First-principles data

| Formula | Case | Functional | Result |
|---|---|---|---|
| initial complex of TaH$_{3}$Cl$_{2}$ with AlH$_{3}$ on the gas-phase ligand-exchange pathway to TaH$_{4}$Cl + AlH$_{2}$Cl | calculated as a singlet | ωB97X-D3(BJ) | Al–Cl separation for the bond created by the reaction 4.29 Å; Mayer bond order of the Al–Cl bond formed in the reaction 0.00 |
| the product complex of the gas-phase ligand exchange CoCl2 + Al(C2H5)3 → Co(C2H5)Cl + Al(C2H5)2Cl | quartet | ωB97X-D3(BJ) | Al–Cl separation for the bond created by the reaction 2.30 Å; Mayer bond order of the Al–Cl bond formed in the reaction 0.60 |
| reactant complex of the gas-phase ligand exchange TiHCpCl2 + AlH3 → TiH2CpCl + AlH2Cl | calculated as a singlet | ωB97X-D3(BJ) | Al–Cl separation for the bond created by the reaction 4.06 Å; Mayer bond order of the Al–Cl bond formed in the reaction 0.00 |
| initial complex of TiH$_{2}$Cl$_{2}$ with AlH$_{3}$ on the gas-phase ligand-exchange pathway to TiH$_{3}$Cl + AlH$_{2}$Cl | calculated as a singlet | ωB97X-D3(BJ) | Al–Cl separation for the bond created by the reaction 4.14 Å; Mayer bond order of the Al–Cl bond formed in the reaction 0.00 |
| transition state of the gas-phase ligand exchange CoCl2 + Al(N(CH3)2)3 → Co(N(CH3)2)Cl + Al(N(CH3)2)2Cl | quartet path | ωB97X-D3(BJ) | incipient Al–Cl bond distance 3.97 Å; BO_Mayer(Al–Cl) of the forming bond 0.03 |